When the Ca_Ga-As_N complex in wurtzite GaN (P6_3mc) (charge +3, atom: Ca with 6 N at 2.21 to 2.49 Å, 4 Ga at 2.47 to 2.82 Å and 1 As at 2.62 Å, part of the defect) is calculated with HSE06 ΔSCF on r2SCAN geometries (remark: such values missed their lab check, which had only other elements), the core-level Ca 2p binding-energy shift (relative to Ca on Ga's site at charge -1) is 1.83 eV.
We ran HSE06 on the Va_O-Y_Hf complex in monoclinic HfO2 (P2_1/c) (oxygen site having 3 hafnium neighbours, mean distance 2.08 Å, excess of spin-up over spin-down worth 1 μB at charge 0 and 0 μB at charge -1) (remark: the host also self-traps holes; such energies were too low in their lab check) and found that its vertical emission energy if radiative (hole capture at charge -1) is 3.59 eV and its vertical photoionization energy (hole release from charge 0) is 5.45 eV.
We ran RPBE ΔSCF on r2SCAN+rVV10 geometries on a C atom (bonded to O and 2 C, and to Pt of the surface; C-O 1.36 Å, C-C 1.49 to 1.53 Å, C-surface Pt 2.11 Å) of intact adsorbed hexafluoroacetylacetone (enol) on bare Pt(111) (coverage 0.94 per nm²) (remark: its lab check passed, but had no case like this) and found that its core-level C 1s binding energy (from the Fermi level, calibrated to one measured line) is 285.52 eV.
We ran HSE06 on near-interface N_O in an a-Al2O3/a-InGaZnO4 stack (0.2 angstroms inside the InGaZnO4 (amorphous) from interface 1) (remark: one site in one model; a metastable level; includes a wider rearrangement of the stack; an unsure charge correction; its depth differs with its charge; this method missed its lab check) and found that its transition level above valence band of amorphous InGaZnO4 (+7/+6) is 1.51 eV.
When the band of the antisymmetric N-C stretch of CH3 bonded to N (mixed with the rock of CH3 bonded to N; the lower in wavenumber of 2 such; one mode per cell) at the reacting site after the step Hf(NMe2)4 → Hf(NMe2)3* + NMe2* on pristine Ge(100) in the p(2×2) asymmetric-dimer structure (slab model with a cell area of 1.3 nm²) is calculated with rev-vdW-DF2 (remark: the product may have lower forms), the harmonic wavenumber is 1016 cm-1.
When the H_i-F_O complex in θ-Al2O3 (charge +1, spin 1/2, on the O site with 3 Al at a mean 1.83 Å, about C1 symmetry, nucleus: O with 3 Al at 1.77 to 1.87 Å, 2.28 Å from the atom with the most spin) is calculated with r2SCAN on HSE06 geometries (remark: this charge is never the stable one; in a test radical the isotropic part was over 25% off the all-electron value), the isotropic ¹⁷O hyperfine coupling a is -36.6 MHz and the axial ¹⁷O hyperfine coupling b (A∥ = a + 2b) is -6.51 MHz.
When an O atom (bonded to 2 Ga and 1 Zn; 3.10 Å from the defect) at an O vacancy with one H 3.7 Å away (charge -1; as H on metal; the missing O was bonded to 2 Ga and 1 Zn; the metals nearest to the vacant site are Zn at 1.4 Å, In at 1.9 Å, Zn at 2.3 Å, Ga at 3.0 Å and Zn at 3.3 Å) in amorphous mixed oxide of indium, gallium and zinc in the atomic proportions 1:1:2 is calculated with r2SCAN (remark: not checked against measurements; a learned potential made the glass; metals trap two of the electrons, and in HSE06 such forms are almost never as stable as charge +1; without the cell's charged background, about 0.2 eV higher per unit of positive charge; with the core hole its sign may differ), the initial-state O 1s binding-energy shift (relative to its element's mean in the defect-free film) is 0.22 eV and the initial-state O 1s binding-energy shift (relative to the same atom without the defect) is -0.10 eV.
We ran LDA on Nd-doped antipolar orthorhombic Pbca ZrO2 with 6.25% Nd on the cation sites and 1.56% charge-compensating O vacancies on the O sites (on a (111) polar-phase template at +2% epitaxial strain, in its own energetically favored orientation, one Zr30Nd2O63 quasirandom configuration) (remark: not checked against measurements) and found that its energy relative to the polar Pca21 film is -6.3 meV per formula unit.
We ran ωB97M-V/SMD//B3LYP-D4 with no outer waters on the [Hf(C6H5O3)(OH)(H2O)4]²⁺ complex in water (pentagonal bipyramidal, singlet, ligand bound by 1 carbonyl O and 1 phenolic O; ligand, in any protonation state: maltolate) and found that its Wiberg bond order from Hf to the ligand's phenolic O is 0.60, its Wiberg bond order from Hf to the ligand's carbonyl O is 0.49, its Wiberg bond order from Hf to hydroxide is 1.05, its lowest Wiberg bond order from Hf to water is 0.34 and its highest Wiberg bond order from Hf to water is 0.38.
We ran HISS on Si_B in zinc-blende BN (net magnetization 1 μB (q = 0), 0 μB (q = -1)) (remark: one charge is never the lowest (negative U); from an extrapolated curve; such values missed their lab check) and found that its relaxation energy (charge -1, from the geometry of charge 0) is 2.13 eV and its Huang Rhys factor (charge -1, from the geometry of charge 0) is 22.
When an O atom (bonded to 1 Ga and 2 Zn; 3.37 Å from the defect) at an O vacancy holding two H (charge 0; as two H on metals; the missing O was bonded to 2 In and 1 Ga; nearest metals Ga at 1.8 Å, In at 2.1 Å, In at 2.5 Å, Ga at 3.0 Å and Zn at 3.0 Å) in amorphous In-Ga-Zn oxide (In:Ga:Zn = 2:3:1) is calculated with LAK on r2SCAN geometries (remark: such values missed their lab check; a learned potential made the glass), the quadrupole coupling C_Q of ¹⁷O is 4.15 MHz.
We ran PBEsol on the band of the symmetric Ti-O stretch of OH bonded to three Ti (mixed with the symmetric Ti-O stretch of O bonded to three Ti; the lower in wavenumber of 2 such; one mode per cell) on TiN(111) with a full layer of O where the next N would be and H on 1/3 of those O (slab model with a cell area of 0.9 nm²) (remark: such values missed their lab check in r2SCAN+rVV10; an idealized termination) and found that its harmonic wavenumber is 446 cm-1.
When the reaction Hf(MeCp)(NH2)* → Hf(MeCp)* + NH2* on Hf/N-terminated HfN(100) is calculated with harmonic transition-state theory on r2SCAN+rVV10//rev-vdW-DF2 (remark: the same calculation in rev-vdW-DF2 missed its lab check on barriers), the log10 of the forward rate constant in s⁻¹ (200 °C) is -2.7, the log10 of the forward rate constant in s⁻¹ (300 °C) is 0.0, the log10 of the forward rate constant in s⁻¹ (400 °C) is 1.9 and the log10 of the backward rate constant in s⁻¹ (300 °C, per site at unit coverages) is 10.0.
We ran LAK on r2SCAN geometries on an O atom (bonded to 3 In and 1 Ga at 1.97 to 2.40 Å) in amorphous In-Ga oxide (In:Ga = 1:1) (defect-free, quenched sample 8) (remark: such values missed their lab check; a learned potential made the glass) and found that its quadrupole coupling C_Q of ¹⁷O is 4.07 MHz.
When the gas-phase reaction in which H2S adds oxidatively to the acetylacetonato complex Rh(acac)(CO) to produce RhH(acac)(SH)(CO) (acac: acetylacetonate) is calculated with ωB97X-D3(BJ), the activation entropy at 298 K and 1 bar (from separated reactants, singlet path) is -157.5 J/(mol K) and the zero-point contribution to the activation enthalpy (from separated reactants, singlet path) is 3.9 kJ/mol.
We ran one-shot HSE06 on r2SCAN+rVV10 orbitals and geometries on a free-standing (110) film of 4 cation layers cut from rutile (P42/mnm) GeO2 (2×1 cell, with 2 HCl taken up on each face per 36 Å² cell) (remark: not checked against measurements) and found that its surface energy (mean of both faces, relative to the crystal and free HCl at 0 K) is 0.1 J/m2, its energy relative to the bulk rutile (P42/mnm) phase and free HCl at 0 K is 40.5 meV per cation and its energy change from the bare film (per HCl taken up, negative if favorable) is -0.986 eV.